Simulation summary

crystal & space group & functional & absorption of a small sphere in water (400 to 700 nm) [μm²/μm³] & absorption of a small sphere in water (700 to 1350 nm) [μm²/μm³] \\
\hline
MnIrPtGa & I-4m2 & r2SCAN meta-GGA & 10 & 3.6 \\